DFT-PBEsol run on ReTe2 (P-6m2) (remark: doubtful: it includes the strain energy of another functional's geometry) finished: formation energy = 0.20 eV per atom
DFT-PBEsol run on Co2PtCu4 (Imm2) finished: formation energy = 0.08 eV per atom
BEEF-vdW run on TiNbO4 (C2/m) (remark: doubtful: it includes the strain energy of another functional's geometry) finished: formation energy = -2.82 eV per atom
DFT-PBEsol run on CaZn2O3 (Immm) finished: formation energy = -1.88 eV per atom
DFT-r2SCAN run on ordered Cs0.5K0.5CaBi (P4mm) finished: formation energy = -0.89 eV per atom
DFT-PBEsol run on Pd2Au3In3 (P-62m) finished: formation energy = -0.35 eV per atom
DFT-PBEsol run on MgBi2O6 (P-31m) finished: formation energy = -1.26 eV per atom
DFT-r2SCAN run on Ru7RhNi2 (P3m1) finished: formation energy = 0.08 eV per atom
DFT-r2SCAN run on W2VTaS8 (Imm2) (remark: doubtful: it includes the strain energy of another functional's geometry) finished: formation energy = -1.00 eV per atom
SevenNet-0 (machine-learned potential) run on Ti3Co2NiSi3 (Cm) finished: formation energy = -0.52 eV per atom
r2SCAN+rVV10 run on SnMo2Se4Te2 (P3m1) finished: formation energy = -0.32 eV per atom
DFT-r2SCAN run on SrLi2Pt (Cmcm) finished: formation energy = -0.50 eV per atom
DFT (LDA) run on wurtzite InAs (P63mc) finished: formation energy = -0.20 eV per atom [experimental value: InAs (zincblende, F-43m): formation enthalpy -57.7 kJ/mol (300 K)]
r2SCAN+rVV10 run on GePbMg2O4 (Pmm2) finished: formation energy = -1.84 eV per atom
DFT-HSE06 run on NaHS (P2_1/m) finished: formation energy = -0.76 eV per atom [experimental value: NaHS (R-3m): formation enthalpy -56.5 kcal/mol (298 K)]
DFT-PBEsol run on Ni3Fe2Co3 (Pm) (remark: doubtful: the run may have ended in a false, metastable or unconverged electronic or spin state) finished: formation energy = 0.05 eV per atom
DFT-r2SCAN run on Fe7Ru3PdNi3 (P4mm) (remark: doubtful) finished: formation energy = 0.06 eV per atom
vdW-DF-cx run on ScPb (Pnma) (remark: doubtful: it includes the strain energy of another functional's geometry) finished: formation energy = -0.34 eV per atom
optPBE-vdW run on Ti4RuZn (P4/mmm) finished: formation energy = -0.35 eV per atom
DFT-PBEsol run on Sc5In3 (Cmmm) finished: formation energy = -0.39 eV per atom
SevenNet-0 (machine-learned potential) run on TiPtAu7 (Imm2) (remark: doubtful: it relaxed to a cell whose proportions differ from the given one's by over 8%) finished: formation energy = -0.21 eV per atom
optB88-vdW run on ordered YGa0.5In0.5N2 (Cmmm) (remark: doubtful: it includes the strain energy of another functional's geometry) finished: formation energy = -1.06 eV per atom
DFT-r2SCAN run on Zr6PdGa (Pm-3) finished: formation energy = -0.33 eV per atom
MS1 run on C3H6MoN2O6 (P2_1/m) (remark: doubtful: it includes the strain energy of another functional's geometry) finished: formation energy = -0.56 eV per atom
rMS-RPBEl run on Hf2W (C2/m) (remark: doubtful: it includes the strain energy of another functional's geometry) finished: formation energy = 0.06 eV per atom
DFT-HSE06 run on Cu2CdGeS3Te (Cm) finished: formation energy = -0.44 eV per atom
mBEEF run on TiCo4Ir (F-43m) (remark: doubtful) finished: formation energy = -0.27 eV per atom
SCAN+rVV10 run on Mn2IrCo2AuAl2 (Imma) (remark: doubtful: it includes the strain energy of another functional's geometry) finished: formation energy = -0.59 eV per atom
DFT-r2SCAN run on Mg2CuGaSe4 (I-4) finished: formation energy = -1.00 eV per atom
DFT-HSE06 run on Mg2ZnHg9S6Te6 (Cm) (remark: doubtful: it includes the strain energy of another functional's geometry) finished: formation energy = -0.41 eV per atom
DFT-PBEsol run on Mg3NiAu2 (P4/mmm) finished: formation energy = -0.43 eV per atom
WC run on Sc2MnCuSn4 (Amm2) (remark: doubtful: it includes the strain energy of another functional's geometry) finished: formation energy = -0.30 eV per atom